Computed values

## SiBCP (P3m1), (11-20) surface
r²SCAN results
surface energy: 1.85 J/m2

## AgSbTe3 (#166)
r2SCAN+D4 results
bulk modulus: 54 GPa